DFT results

- Cl2 + bare TiN(111) (Ti-terminated) system, coverage 1.08 per nm², reacted: split into 2 × Cl (on Ti), 1 Cl-Cl bond opened: r²SCAN+rVV10 (remark: the slab's magnetism is unchecked; the slab's magnetism is probably much exaggerated) net Bader charge on the adsorbate's original atoms -1.59 e, work function change on adsorption -0.19 eV, magnitude of the adsorbate's Hirshfeld spin moment 0.18 μB